First-principles data

Q: What does r2SCAN on r2SCAN+rVV10 geometries give for a C atom (in C4H12NO3Si; bonded to 3 H and Si; one of 2 alike) of the adsorbed product of the step O-SiMe2(NMe2)* + O3 → O-SiMe2(NMeCH2-OOOH)* (earlier: SiMe2(NMe2)2 binds at O-H and loses NMe2 as HNMe2) on α-cristobalite SiO2(101) surface with 4.9 single silanol groups per nm² (at a coverage of 0.61/nm²) (remark: the product may have lower forms)?
A: The C Bader charge (ground state) is -0.88 e, the C Bader charge (core-hole state, incl. hole charge) is -1.42 e, the extra electrons in the adsorbate's Bader volumes with the core hole relative to the ground state (overestimate of charge transfer) is 0.08 and the max–min spread in initial-state C 1s chemical shifts among like atoms is 0.25 eV.

Task: estimate the RPBE ΔSCF on r2SCAN+rVV10 geometries result for an N atom (bonded to 2 C and Zr; one of 2 alike) of intact adsorbed Zr(NMe2)4 on O-covered Ir(111) (0.25 ML, fcc sites, 2×2) (at a coverage of 0.98/nm²) (remark: its lab check passed, but had no case like this).
Answer: N 1s BE (vs. EF, one-point calibration to experiment) 397.41 eV